Calculated properties

We ran RPBE ΔSCF on r²SCAN+rVV10 geometries on a surface Ir atom (bonded to 9 Ir, and to 2 C of the adsorbate; 0.2 Å above the adsorbate-free surface's top heavy atom; one of 2 alike) beside the adsorbed product of the step Ru(EtCp)2 → Ru(EtCp)* + EtCp* on pristine iridium (111) substrate (adsorbed at an areal density of 0.98/nm²) (remark: its lab check passed, but had no case like this; the product may have lower forms) and found that its Ir 4f7/2 core-level binding energy relative to E_F (calibrated against one experimental peak) is 60.62 eV and its Ir 4f7/2 BE shift from the substrate signal is -0.19 eV.